crystal & symmetry & method & E$_{f}$ [eV atom⁻¹] \\
\hline
CaMg$_{5}$Rh$_{2}$ & Immm & r²SCAN & -0.31 \\